Compound  Case  Functional  Remark  Result
N$_{2}$H$_{4}$* → 2 NH$_{2}$* on C$_{6}$H$_{6}$-precovered Mo(110) (1.7 C$_{6}$H$_{6}$/nm²)  supercell area of 1.75 nm²  optB88-vdW//rev-vdW-DF2  not checked against measurements  reaction energy (each species adsorbed separately) -2.88 eV
dissociation of adsorbed Al(CH$_{3}$)$_{3}$Br into adsorbed Al(CH$_{3}$)$_{2}$Br and CH$_{3}$ on the Al-terminated (110) surface of D0₂₃ ZrAl$_{3}$  -  r²SCAN+rVV10//rev-vdW-DF2  this method puts whole depositions too far uphill  reaction energy (each species adsorbed separately) -0.78 eV
the reaction CHOH* → CH* + OH* on Ir(100)  -  optB88-vdW//rev-vdW-DF2  not checked against measurements  reaction energy (each species adsorbed separately) -0.79 eV
NH$_{2}$/NH-terminated β-Si$_{3}$N$_{4}$(0001) (6.0 NH$_{2}$/nm², 6.0 NH/nm²)  etch step (*N)2(*NH)ZrF + HCl(g) → (*N)2ZrClF···*NH2 (HCl adding across the Zr-N back bond (to *NH); Zr in place of the reacting Si atom; the site also has a dative bond to *NH), cell area 1.50 nm²  r²SCAN+rVV10  not checked against measurements  reaction energy (from the separated reactants to the product) -1.61 eV
bare Pt(111)  reaction AlHMe2 → AlMe2* + H* (dissociative adsorption), 1.07 nm² cell  RPBE//r²SCAN+rVV10  not checked against measurements; its electronic state is in doubt; other bonds change too  reaction energy (from the separated reactants to the product) -2.35 eV
clean (0001) surface of Co  reaction F* + SiMe3* → SiMe3F (ligand's removal by a reducing agent's fragment; following SiMe3F → SiMe3* + F*; the grafted Si is bonded to three Co of the surface), 0.84 nm² supercell  r²SCAN+rVV10  not checked against measurements  reaction energy (to the separated products) 0.43 eV
reaction Ti(N(CH3)2)2Cl2* + SiCl3* → Ti(N(CH3)2)2Cl* + SiCl4* on Si-terminated C49-TiSi2(021) (axes a < c < b)  -  r²SCAN+rVV10//rev-vdW-DF2  this method puts whole depositions too far uphill  reaction energy (each species adsorbed separately) 0.83 eV
otherwise hydrogen-covered silicon (001)-(2×1) surface  reaction PHC(CH3)3* → PH2* + CH2C(CH3)2(g) (β-hydride elimination; the group's β H atom goes to the P atom that bore the alkyl) at the two atoms of one dimer (Si-PHC(CH3)3 and Si-H), 2.36 nm² supercell  r²SCAN+rVV10  not checked against measurements  reaction energy (to the separated products) 1.18 eV; reaction energy (to the adsorbed products, before desorption) 0.90 eV; desorption energy of the gaseous product 0.28 eV
H loss from cyclo[CH(O)CHCHCHCH]* to the surface, giving cyclo[CCHCH(O)CHCH]* + H*, on Rh(100)  -  r²SCAN+rVV10//rev-vdW-DF2  not checked against measurements  reaction energy (each species adsorbed separately) 0.39 eV
Zn$_{2}$SiO$_{4}$ in the amorphous state  reaction Si-O + H2 → Si-H + H-O of one molecule with one Si-O bond, single representative site, bond length 1.68 Å, nearest neighbors 4 O for the attacked Si and 1 Si and 3 Zn for the leaving O, whose other bonds lie at 87°, 108° and 108° to the breaking bond  PBE0-D3(BJ) on r²SCAN+rVV10 geometries  the same calculation in r2SCAN+rVV10 missed its lab check on reaction energies; a learned potential made the glass; other bonds change too; the search is unsure in glasses with a metal; reducing the cations instead may be far more favourable  reaction energy (from the free gas and the empty glass, negative if favourable) 1.14 eV
HCOOH(ad) → COOH(ad) + H(ad) on Cp/Ru(0001) (Cp precoverage 1.9 × 10¹⁴ cm⁻²)  supercell area of 1.59 nm²  rev-vdW-DF2  not checked against measurements  reaction energy (each species adsorbed separately) -0.89 eV
reaction Al(hfac)(CH3)2* → Al(CH3)2* + hfac* on Al/Cu-terminated η2-CuAl(001) (axes b < c < a)  hfac: hexafluoroacetylacetonate  rev-vdW-DF2  this method puts whole depositions too far uphill  reaction energy (each species adsorbed separately) 0.79 eV